Calculated properties

When Ge3Sn8C [P3m1] is calculated with DFT (r2SCAN), the near-Fermi-level density of states (DOS, window half-width ≈ 0.4 eV) is 0.141 states/eV per atom.
We ran WC on ScInTe2 [P-3m1] and found that its elastic stiffness constant C13 is 25.70 GPa, its elastic stiffness constant C33 is 67.08 GPa, its elastic stiffness constant C44 is 22.81 GPa, its Poisson's ratio (Voigt–Reuss–Hill average) is 0.277, its longitudinal wave velocity of the polycrystalline aggregate is 3.342 km/s and its polycrystalline shear wave velocity is 1.856 km/s.
When CsBaI3 [Cmcm] is calculated with DFT-PBEsol, the calculated band gap is 3.57 eV.
We ran DFT (r2SCAN) on Rb2SeBr6 [Fm-3m] (at the lattice parameters of Rb2SeCl6) and found that its bulk modulus B is 38 GPa.
We ran AM05 on PbSrBiSbO6 [F-43m] and found that its ΔHf is -1.48 eV per atom.
When LaYO2Te [I4mm] is calculated with DFT-PBEsol, the θD^el is 290.1 K.
We ran hybrid DFT (HSE06) on ordered Mg2Si0.75Ge0.25O4 [Pm] and found that its calculated band gap is 6.28 eV.
When CsTaAs2O8 [C2/m] (+1% isotropic strain within the (010) plane) is calculated with DFT-PBEsol, the energy relative to the unstrained structure is 0.139 meV atom⁻¹ and the half-trace of the in-plane stress tensor (compression negative) is 0.388 GPa.